[r2SCAN+rVV10] bare (110) surface of rutile GeO2, top Ge atom (originally bonded to 5 O) carrying 4 hfac (the surface has 4 H on its O atoms), 1.43 nm² cell (remark: a state may be metastable; crowded by its periodic images; sensitive to the slab's thickness): Bader charge of the Ge atom = 2.63 e, total Bader charge of the ligands = -2.70 e, outward displacement of the Ge atom = 5.11 Å, number of the Ge atom's remaining bonds to the surface = 0